DFT results

interstitial H in a-InGaZnO$_{4}$ at a reduced density of 4.75 g/cm³, average over samples, Fermi energy at the conduction band bottom, with respect to ½H$_{2}$; DD-PBE0 (remark: a learned potential made the glass; not checked against measurements); formation energy of the most favorable site in the +1 charge state -0.41 eV; formation energy at the most stable site in charge state -1 (hydride only at charge -1) -0.48 eV